First-principles data

Q: What does WC give for AuCu3-type In3Sc [Pm-3m, no. 221] (remark: doubtful: it includes the strain energy of another functional's geometry)?
A: The formation energy is -0.4 eV atom⁻¹.